We ran r²SCAN on a 2D form of HfSn3Te4S4 (remark: doubtful) and found that its mixing enthalpy ΔH_mix with respect to HfSn3S8 and HfSn3Te8 in the same 2D structure is 10.77 meV/atom.